gaseous NbCl5(PH3), name: pentachloro(phosphine)niobium
functional: ωB97M-V//ωB97X-D3(BJ)
remark: not checked against measurements; DFT may falsely share the charge between the ion's pieces
adiabatic ionization energy (AIE) with the cation as a loose complex of fragments: 9.30 eV

gaseous GaFCl2, name: dichlorofluorogallium
functional: PBE0-D3(BJ)//ωB97X-D3(BJ)
remark: not checked against measurements
adiabatic ionization energy (AIE): 11.52 eV
EA_v: 0.59 eV
adiabatic electron affinity (EA_a): 1.91 eV
VDE of the anion: 3.23 eV

gaseous Mo(C2Me2)(CO)3, name: (2-butyne)tricarbonylmolybdenum
functional: ωB97M-V//ωB97X-D3(BJ)
remark: not checked against measurements
adiabatic ionization energy (AIE): 6.92 eV

gaseous AsCl2(NHtBu), name: (tert-butylamino)dichloroarsine
functional: ωB97M-V//ωB97X-D3(BJ)
remark: not checked against measurements; the ion is at best metastable
adiabatic ionization energy (AIE): 8.63 eV